Calculated properties

Formula  System  Method  Remark  Thermodynamic threshold energy at 0 K [eV]
the gas-phase ion-pair formation e⁻ + GaHF2 → GaHF⁺ + F⁻ + e⁻  -  CCSD(T)//ωB97X-D3(BJ)  not checked against measurements  10.13
gas-phase DI channel e⁻ + ClOF → 2e⁻ + ClO⁺ + F  -  r2SCAN-D4//ωB97X-D3(BJ)  not checked against measurements  12.36
gas-phase reaction e + AlHCl₂ → AlCl₂ + H⁺ + 2e  -  B2GP-PLYP-D3(BJ)//ωB97X-D3(BJ)  not checked against measurements  17.05
reaction TeH(NCO)(g) + e⁻ → TeH(g) + NCO⁻(g)  -  CCSD(T)//ωB97X-D3(BJ)  not checked against measurements  -1.15
gas-phase ion-pair formation e⁻ + CNMe → CN⁻ + CH3⁺ + e⁻  parent molecule: methyl isocyanide  CCSD(T)//ωB97X-D3(BJ)  not checked against measurements  10.11
the gas-phase dissociative ionization e⁻ + CFBrI2 → CBrI2⁺ + F + 2 e⁻  -  ωB97M-V//ωB97X-D3(BJ)  -  11.95
the gas-phase dissociative ionization e⁻ + ReOCl2 → ReCl2 + O⁺ + 2 e⁻  -  r2SCAN-D4//ωB97X-D3(BJ)  not checked against measurements  20.47
the gas-phase dissociative electron attachment e⁻ + ClNO2 → ClNO⁻ (as loosely held pieces) + O  -  PBE0-D3(BJ)//ωB97X-D3(BJ)  not checked against measurements  1.09